DFT results

At the PW91 level, CdHgTe2 [P-4m2] shows a volume per atom of 36.6 Å³/atom.